Computed values

Q: What does rVV10 give for a nanosheet of 4H-silver monoiodide (2-layer stack)?
A: The electron effective mass is 0.28 m_e.

Task: estimate the DFT-PBEsol result for Ga3AlCa4O10 (#5).
Answer: electron effective mass 0.37 m_e

Task: estimate the DFT (LDA) result for PbGe3STe3 (#8) (remark: doubtful).
Answer: electron effective mass 0.27 m_e

Task: estimate the MS-PBEl result for Al5N3As2 (#5).
Answer: electron effective mass 0.29 m_e

Q: What does DFT-r2SCAN give for Ti3Ni3PtBi4 (Cm)?
A: The electron effective mass is 0.63 m_e.

Task: estimate the DFT-r2SCAN result for BiGaTe2 (#166).
Answer: electron effective mass 0.15 m_e

Q: What does DFT-r2SCAN give for TiHf2Mg3N6 (#12)?
A: The electron effective mass is 0.46 m_e.

Q: What does DFT-HSE06 give for SnZn2SiAs4 (#121) (remark: doubtful)?
A: The electron effective mass is 0.07 m_e.

Q: What does DFT-PBEsol give for Hg2CuNa3Ge2S8 (#5)?
A: The electron effective mass is 0.16 m_e.

Task: estimate the AM05 result for GaKSe2 (#15).
Answer: electron effective mass 0.26 m_e

Q: What does DFT-r2SCAN give for Sr2BiSbV2O10 (#1) (remark: doubtful)?
A: The electron effective mass is 2.48 m_e.

Q: What does vdW-DF-cx+SOC give for MnK2H6 (#225) (remark: doubtful)?
A: The electron effective mass is 3.28 m_e.